Calculated properties

Task: estimate the DFT (r2SCAN) result for potassium ferricyanide (K3Fe(CN)6), 1M polytype.
Answer: bandgap pressure coefficient αP -28.3 meV/GPa, calculated volumetric deformation potential of the energy gap 0.52 eV, calculated volume deformation potential of the minimum direct band gap 0.52 eV, relative change in magnetic moment per unit volumetric strain, (dM/M)/(dV/V) 0.01 and incompressibility K 18.6 GPa

Q: What does hybrid DFT (HSE06) give for Tl2Y2UTe6 (C2/m)?
A: The calculated E_gap is 1.40 eV.

Task: estimate the r2SCAN+rVV10 result for the cesium uranium sulfide CsUS3 (Pm-3m).
Answer: magnetic moment 0.00 μ_B/atom

Task: estimate the DFT (r2SCAN) result for the Mössbauer signal from 121Sb nuclei in strontium copper antimonide SrCu6Sb2 (P4/mmm).
Answer: isomeric shift of Sb referred to InSb 0.58 mm/s, antimony nuclear quadrupole coupling e²Qq -6.98 mm/s, Vzz(Sb) 15.9 ×10²¹ V/m² and EFG asymmetry parameter η at the Sb site 0.00

Task: estimate the DFT (r2SCAN) result for the calcium palladium oxide CaPd3O4 (Pm-3n).
Answer: number of electrons in occupied 4d states per Pd atom 8.6, mean energy of the filled palladium 4d states measured from the Fermi level -3.10 eV, number of electrons in occupied 2p states per O atom 5.0 and mean energy of the filled oxygen 2p states measured from the Fermi level -4.85 eV

Task: estimate the DFT (r2SCAN) result for the La-Au-In compound La3Au2In3 (P-62m).
Answer: shear modulus 22.2 GPa, Young's modulus 59.7 GPa, Poisson's ratio 0.35, ρ 8.64 g/cm3, incompressibility K 64.2 GPa and universal anisotropy index (5G_V/GR + KV/KR − 6) 1.1

Q: What does DFT (r2SCAN) give for Ti3CSbN (P-3m1)?
A: The DOS at EF with SOC is 0.55 per eV per atom.

Q: What does DFT (r2SCAN) give for Tm6Zn23 (Fm-3m)?
A: The imaginary part of the interband dielectric function at 0.5 eV is 58, the imaginary part of the interband dielectric function at 0.75 eV is 47, the imaginary part of the interband dielectric function at 1 eV is 48, the imaginary part of the interband dielectric function at 1.25 eV is 43, the imaginary part of the interband dielectric function at 1.5 eV is 42 and the imaginary part of the interband dielectric function at 2 eV is 24.

Q: What does r2SCAN+rVV10 give for the yttrium manganese indium telluride YMnInTe3 (Cmcm)?
A: The Mn-site μ_spin magnitude (incl. SOC) is 4.22 μ_B.

Task: estimate the r2SCAN+rVV10 result for KCuSbCl6 (P1).
Answer: magnetic moment 0.00 μ_B/atom

Q: What does r2SCAN shifted to the HSE06 gap give for the potassium sodium magnesium hydride KNaMgH4 (Cmcm)?
A: The zero-frequency electronic refractive index is 1.72, the high-frequency dielectric constant is 2.95, the 589 nm refractive index is 1.76, the Δn (long-wavelength limit) is 0.002, the 589 nm birefringence is 0.004 and the νd is 21.

Q: What does DFT (r2SCAN) give for the La-Ir-Cu compound La6Ir3Cu (P21/m)?
A: The E_form is -0.60 eV/atom.